Within DFT (PBE), the (010) facet of marcasite FeTe$_2$ [Pnnm] (film thickness 9.4 Å) (remark: doubtful) is found to have an electronic density of states at the Fermi level N(E$_F$) of 0.864 states/eV per atom.
The (001) facet of tetragonal TaSi$_2$ [I4/mmm] (film thickness 8.2 Å) was studied in DFT (PBEsol), where its electronic density of states at the Fermi level N(E$_F$) equals 0.401 states/eV per atom.
The (100) surface of Co2NiSi6 [I4/mmm] (5.6 Å film) was studied in DFT (r2SCAN), where its electronic density of states at the Fermi level N(E$_F$) equals 0.441 states/eV per atom.
Within DFT-LDA, cubic NiSi$_2$ [Fm$\bar{3}$m] is found to have an electronic density of states at the Fermi level N(E$_F$) of 0.287 states/eV per atom and an avg. Fermi velocity v$_F$ of 6.714 10⁵ m/s.
Within DFT (r2SCAN), the (10$\bar{1}$1) facet of hexagonal LiAg$_3$ [P6$_3$/mmc] (film thickness 10.1 Å) is found to have an electronic density of states at the Fermi level N(E$_F$) of 0.256 states/eV per atom.
Bi2O2Te [I4/mmm] was studied in PBE+D3(BJ), where its electronic density of states at the Fermi level N(E$_F$) equals 0.030 states/eV per atom.
rhombohedral YCl [R$\bar{3}$m] was studied in PBE+D3(BJ), where its electronic density of states at the Fermi level N(E$_F$) equals 2.117 states/eV per atom and its avg. Fermi velocity v$_F$ equals 0.899 10⁵ m/s.
alpha-SnO was studied in RPBE+D3, where its electronic density of states at the Fermi level N(E$_F$) equals 0.027 states/eV per atom.